- monoclinic Ba2HOAt (#12), 600 K: r2SCAN+rVV10 median speed of heat-carrying phonons along the lowest-κ direction 1.1 km s⁻¹, median τ of heat-carrying phonons along the direction of lowest κ 4.9 ps
- MnAl2O4 (Imma), at 300 K: r2SCAN+U cubic anharmonic force as a percentage of the harmonic force at classical thermal displacements 14, % of heat-carrying phonon scattering from 4ph processes 4, coherence contribution to lattice thermal conductivity in percent 4
- rhombohedral ZnF3 (#167): r²SCAN (remark: may be too low, without LO-TO splitting) maximum phonon wavenumber 520 cm⁻¹
- trigonal CaAgIrF6 (#163): r²SCAN (remark: has imaginary modes; without LO-TO splitting) top zone-centre optical mode 524 cm⁻¹